Computed values

With DFT-r2SCAN, we obtain for Ti3GeC2 [P63/mmc] a bare plasma frequency ω_pl of 4.26 eV, a v_F,rms of 5.10 ×10⁵ m/s, a product of electrical resistivity ρ and carrier mean free path λ of 15.6 ×10⁻¹⁶ Ω m², an ω_p,min of 4.03 eV, a highest plasma frequency ω_p in any direction of 4.37 eV and a ρλ along the most favorable axis of 14.9 ×10⁻¹⁶ Ω m².